Computed values

Within r2SCAN, PtZnTeO6 (P-31c) is found to have a modulus of elasticity in shear of 64.1 GPa, a Young's modulus (Y) of 168 GPa, a Poisson coefficient of 0.31, a crystal density of 7.91 g/cm³, a bulk modulus of elasticity of 138 GPa and a universal elastic anisotropy (AU) of 1.3.
InPtY4 (F-43m) was studied in r2SCAN, where its modulus of elasticity in shear equals 28.8 GPa, its Young's modulus (Y) equals 75.6 GPa, its Poisson coefficient equals 0.31, its crystal density equals 6.77 g/cm³, its bulk modulus of elasticity equals 66.4 GPa and its universal elastic anisotropy (AU) equals 0.00.
HfYAs2 (R-3m) was studied in r2SCAN, where its modulus of elasticity in shear equals 67.5 GPa, its Young's modulus (Y) equals 167 GPa, its Poisson coefficient equals 0.24, its crystal density equals 7.92 g/cm³, its bulk modulus of elasticity equals 106 GPa and its universal elastic anisotropy (AU) equals 0.92.
La2RhN3 (Immm) was studied in r2SCAN, where its modulus of elasticity in shear equals 82.9 GPa, its Young's modulus (Y) equals 212 GPa, its Poisson coefficient equals 0.28, its crystal density equals 7.58 g/cm³, its bulk modulus of elasticity equals 151 GPa and its universal elastic anisotropy (AU) equals 0.46.
Within r2SCAN, Ag2CuY8 (C2/m) is found to have a modulus of elasticity in shear of 22.2 GPa, a Young's modulus (Y) of 58.3 GPa, a Poisson coefficient of 0.31, a crystal density of 5.44 g/cm³, a bulk modulus of elasticity of 51.6 GPa and a universal elastic anisotropy (AU) of 0.66.
Ni3Zr2Sc (P4/mmm) was studied in r2SCAN, where its modulus of elasticity in shear equals 37.3 GPa, its Young's modulus (Y) equals 102 GPa, its Poisson coefficient equals 0.36, its crystal density equals 6.91 g/cm³, its bulk modulus of elasticity equals 124 GPa and its universal elastic anisotropy (AU) equals 0.02.
Within r2SCAN+rVV10, C6H4AgNO2 (P21/c) is found to have a modulus of elasticity in shear of 10.4 GPa, a Young's modulus (Y) of 28.0 GPa, a Poisson coefficient of 0.34, a crystal density of 2.73 g/cm³, a bulk modulus of elasticity of 19.0 GPa and a universal elastic anisotropy (AU) of 45.
Hf2Se3S (Pmn21) was studied in r2SCAN+rVV10, where its modulus of elasticity in shear equals 21.7 GPa, its Young's modulus (Y) equals 53.8 GPa, its Poisson coefficient equals 0.24, its crystal density equals 6.96 g/cm³, its bulk modulus of elasticity equals 27.3 GPa and its universal elastic anisotropy (AU) equals 6.5.
Within r2SCAN, AgMg(SeO3)2 (C2/m) is found to have a modulus of elasticity in shear of 22.8 GPa, a Young's modulus (Y) of 59.8 GPa, a Poisson coefficient of 0.31, a crystal density of 4.38 g/cm³, a bulk modulus of elasticity of 40.7 GPa and a universal elastic anisotropy (AU) of 2.9.
Within r2SCAN, In2Nb3TiC2 (P3m1) is found to have a modulus of elasticity in shear of 102 GPa, a Young's modulus (Y) of 252 GPa, a Poisson coefficient of 0.24, a crystal density of 7.73 g/cm³, a bulk modulus of elasticity of 163 GPa and a universal elastic anisotropy (AU) of 0.01.
Ga3Ir4Ca2Ge (P-4m2) was studied in r2SCAN, where its modulus of elasticity in shear equals 32.8 GPa, its Young's modulus (Y) equals 90.9 GPa, its Poisson coefficient equals 0.39, its crystal density equals 10.3 g/cm³, its bulk modulus of elasticity equals 133 GPa and its universal elastic anisotropy (AU) equals 0.20.
Within r2SCAN, IrMg3O6 (R-3) is found to have a modulus of elasticity in shear of 69.5 GPa, a Young's modulus (Y) of 180 GPa, a Poisson coefficient of 0.29, a crystal density of 5.54 g/cm³, a bulk modulus of elasticity of 144 GPa and a universal elastic anisotropy (AU) of 0.30.
Within r2SCAN, ZnCu5 (P-62m) is found to have a modulus of elasticity in shear of 52.7 GPa, a Young's modulus (Y) of 142 GPa, a Poisson coefficient of 0.35, a crystal density of 9.03 g/cm³, a bulk modulus of elasticity of 154 GPa and a universal elastic anisotropy (AU) of 0.45.
Within r2SCAN, Ir3RhCa2Si4 (P-4m2) is found to have a modulus of elasticity in shear of 50.8 GPa, a Young's modulus (Y) of 138 GPa, a Poisson coefficient of 0.36, a crystal density of 8.67 g/cm³, a bulk modulus of elasticity of 160 GPa and a universal elastic anisotropy (AU) of 0.24.
Within r2SCAN, AlCuPdMg3Y3 (P-6) is found to have a modulus of elasticity in shear of 26.7 GPa, a Young's modulus (Y) of 70.4 GPa, a Poisson coefficient of 0.32, a crystal density of 4.44 g/cm³, a bulk modulus of elasticity of 64.7 GPa and a universal elastic anisotropy (AU) of 1.5.
Al2GaAg4 (P3m1) was studied in r2SCAN, where its modulus of elasticity in shear equals 30.7 GPa, its Young's modulus (Y) equals 83.4 GPa, its Poisson coefficient equals 0.36, its crystal density equals 7.90 g/cm³, its bulk modulus of elasticity equals 98.9 GPa and its universal elastic anisotropy (AU) equals 0.34.